Compound & Space group & measured & Method & Theoretical minimum vertical band gap [eV] \\
\hline
O$_6$Pb$_2$SnZr & P4mm & - & LDA & 2.557 \\
FeSi-type OsSi & P213 & band gap 0.34 eV (cubic) & r2SCAN & 0.675 \\